First-principles data

* MoF6 surface species on a Mo3Si(110) slab with silicon termination: detailed balance with unit sticking on optB88-vdW//rev-vdW-DF2 (remark: the same calculation in rev-vdW-DF2 missed its lab check on binding energies) log10 of the desorption rate constant in s⁻¹ (200 °C) -7.8, log10 of the desorption rate constant in s⁻¹ (300 °C) -3.8, log10 of the desorption rate constant in s⁻¹ (400 °C) -1.0
* o-Hf0.75Zr0.25O2 (Pca2₁, polar), relaxed lattice parameters and positions (zero stress), one Hf24Zr8O64 SQS, no configurational averaging: r2SCAN+rVV10 volume per cation site 33.30 Å³, mean polar displacement of the anions from their fluorite sites 0.287 Å